DFT-HSE06 gives the (110) facet of Pt<sub>5</sub>V<sub>4</sub>Ti [P4/mmm, no. 123] (3.8 Å thick layer) (remark: doubtful: it includes the strain energy of another functional's geometry) a γ<sub>surf</sub> of 2.5 J/m2.
DFT-HSE06 predicts that the (001) facet of In<sub>5</sub>ZnRh<sub>2</sub> [P4<sub>2</sub>/m, no. 84] (7.1 Å thick layer) (remark: doubtful: it includes the strain energy of another functional's geometry) has a γ<sub>surf</sub> of 1.3 J/m2.
HISS predicts that the (001) facet of NiLa<sub>2</sub>S [Cmcm, no. 63] (4.1 Å thick layer) (remark: doubtful: it includes the strain energy of another functional's geometry) has a γ<sub>surf</sub> of 1.0 J/m2.
DFT-HSE06 predicts that the (010) surface of Rh2CoCu2Al5 [Amm2] (4.2 Å film) (remark: doubtful: it includes the strain energy of another functional's geometry) has a γ<sub>surf</sub> of 1.6 J/m2.
PET-OMat-S (machine-learned potential) predicts that the (010) facet of Hg<sub>2</sub>Cd<sub>3</sub>S<sub>4</sub>Te [Imm2, no. 44] (8.5 Å thick layer) has a γ<sub>surf</sub> of 0.2 J/m2.
PET-MAD-S 1.6 (machine-learned potential) predicts that the (001) surface of WIr8 [I4/mmm] (7.7 Å film) has a γ<sub>surf</sub> of 3.2 J/m2.
DFT-HSE06 gives the (010) surface of Pb3S2Se [P21/m] (12.0 Å film) a γ<sub>surf</sub> of 0.1 J/m2.
SevenNet-l3i5 (machine-learned potential) gives the (001) facet of Zn<sub>5</sub>Au<sub>6</sub>Mg [Immm, no. 71] (19.7 Å thick layer) a γ<sub>surf</sub> of 0.7 J/m2.
r2SCAN+D3(BJ) gives the (100) facet of Pd<sub>2</sub>PtHf [I4/mmm, no. 139] (7.9 Å thick layer) a γ<sub>surf</sub> of 2.6 J/m2.
DFT-PBEsol gives the (110) facet of Fr<sub>2</sub>Se<sub>3</sub> [Cmc2<sub>1</sub>, no. 36] (6.5 Å thick layer) a γ<sub>surf</sub> of 0.1 J/m2.
DFT-r2SCAN gives the (11-20) surface of CdInPSe [R3m] (10.5 Å film) a γ<sub>surf</sub> of 0.5 J/m2.
DFT-PBEsol predicts that the (001) facet of BiTeS [C2/m, no. 12] (11.3 Å thick layer) (remark: doubtful: the k-mesh, or the interpolation on it, may be too coarse) has a γ<sub>surf</sub> of 0.2 J/m2.
DFT-r2SCAN predicts that the (11-20) facet of TiLu<sub>2</sub>MgO<sub>6</sub> [R-3, no. 148] (10.9 Å thick layer) has a γ<sub>surf</sub> of 1.2 J/m2.
r2SCAN+rVV10 gives the (101) facet of CuNiMg<sub>4</sub> [P4/mcc, no. 124] (6.0 Å thick layer) a γ<sub>surf</sub> of 1.2 J/m2.
DFT-HSE06 gives the (101) facet of Cu<sub>2</sub>PdHf<sub>2</sub> [P4/mbm, no. 127] (12.3 Å thick layer) (remark: doubtful: it includes the strain energy of another functional's geometry) a γ<sub>surf</sub> of 1.8 J/m2.
r2SCAN+SOC predicts that the (10-10) facet of SnIrLu [P-62m, no. 189] (6.4 Å thick layer) (remark: doubtful: it includes the strain energy of another functional's geometry) has a γ<sub>surf</sub> of 1.6 J/m2.